{"formula": "Si(111), with one H on each top Si atom", "case": "etch step (*Si)SiF3 + F(g) → *Si• + SiF4(g) (F• breaking the last Si-Si back bond), 1.15 nm² cell", "xc": "rev-vdW-DF2//r2SCAN+rVV10", "remark": "not checked against measurements", "energy of the separated products relative to the separated reactants [eV]": -3.82}
{"formula": "interstitial O near the interface of SiO2 on Si3N4", "case": "3.0 Å into the amorphous SiO2 from interface 1, bonded to 2 Si at charge 0, bonded to 2 Si at charge -2", "xc": "TASK", "remark": "one site in one model; shallow levels aren't counted; the defect moves or rebonds away from this site; its depth differs with its charge", "thermodynamically stable charge state with EF at the valence band maximum of amorphous Si3N4 [e]": 0.00, "stable charge state at the CBM of amorphous Si3N4 [e]": -2}
{"formula": "reaction AlH(N(CH3)2)2* → AlH(N(CH3)2)* + N(CH3)2* on Al-terminated D023-ZrAl3(110)", "xc": "harmonic transition-state theory on optB88-vdW//rev-vdW-DF2", "remark": "the same calculation in rev-vdW-DF2 missed its lab check on barriers", "log₁₀ of the forward rate constant kf (s⁻¹) at 200 °C": 4.8, "log₁₀ of the forward rate constant kf (s⁻¹) at 300 °C": 6.4, "log₁₀ of the forward rate constant kf (s⁻¹) at 400 °C": 7.5, "300 °C reverse rate constant per site at unit coverages, log10(k/s⁻¹)": 4.9, "log10 γ at 300 °C, γ = reaction probability per gas-surface collision": 0.0}
{"formula": "single Mo adatom at an A step (with a square microfacet) of fcc Co(111)", "xc": "transition-state theory on r2SCAN+rVV10 with RPBE's prefactor", "remark": "this method missed its lab check on barriers; the adatom is metastable, as it's lower once it enters or rearranges the surface; functionals disagree on its spin", "step-down hop rate per path at 25 °C [s⁻¹]": 120, "step-down hop rate per path at 100 °C [s⁻¹]": 16000, "step-down hop rate per path at 250 °C [s⁻¹]": 4.3e+06, "step-down hop rate per path at 400 °C [s⁻¹]": 9.6e+07}